First-principles data

r2SCAN+rVV10 predicts that C₁₁H₁₂O₅S in P1̄, #2 has an electron effective mass mn* (density of states) of 3.3 m_e, an effective DOS Nc (T = 300 K) of 1.5e+20 per cm³, an energy separation between the two lowest conduction bands of 0.16 eV, an effective hole mass of 37 m_e, a hole density-of-states effective mass of 12 m_e and a valence-band effective DOS at 300 K of 1.1e+21 per cm³. r2SCAN shifted to the HSE06 gap predicts that Li₄Sc₃SbS₈ in R3̄m, #166 has a refractive index for 589 nm light polarised normal to the c axis of 3.05 and a n (E ∥ c, λ = 589 nm) of 2.65. r²SCAN gives Ti₂AgAl in P4/mmm, #123 a number of electrons in occupied 3d states per Ti atom of 2.9, a barycentre of the filled part of the Ti 3d band referenced to the Fermi energy of -1.44 eV, a number of electrons in occupied 4d states per Ag atom of 9.7, a barycentre of the filled part of the Ag 4d band referenced to the Fermi energy of -5.53 eV, a number of electrons in occupied 3p states per Al atom of 2.7 and a barycentre of the filled part of the Al 3p band referenced to the Fermi energy of -2.73 eV. HSE06 predicts that RuOI₂ in Immm, #71 has a largest magnitude of the magnetisation integrated over one Ru-centred atomic sphere of 0.89 Bohr magnetons. r²SCAN predicts that CaHf2P3 in P-3m1 has a shear modulus of 73.7 GPa, an elastic modulus (E) of 179 GPa, a Poisson ratio (ν) of 0.22, a mass per unit volume of 6.86 g cm⁻³, a B of 106 GPa and a universal anisotropy index A^U of 0.57. r²SCAN predicts that Cu₆ZnAl₂ in C2/c, #15 has a magnitude of the Al quadrupole coupling constant of 1.59 MHz and a max. NQR freq. (Al) of 0.467 MHz. r²SCAN predicts that CrPd₄Au in C2/m, #12 has a net magnetization of 0.0 μB/atom. r²SCAN predicts that Ca₄AuSn₈ in Pmm2, #25 has a first-neighbor distance r(Au–Sn) of 2.65 angstrom, a smallest tin–tin separation d_min of 2.92 angstrom, a first-neighbor distance r(Ca–Sn) of 3.21 angstrom and a first-neighbor distance r(Ca–Au) of 3.39 angstrom.